We ran HSE on Hf_In defect near the interface between amorphous HfO2 and the amorphous In2O3 beneath it (interface 1, depth 1.6 Å into a-In2O3, 6 oxygen neighbors) (remark: one site in one model; shallow levels aren't counted) and found that its stable charge q between the valence and conduction band edges of a-In2O3 is 1 e.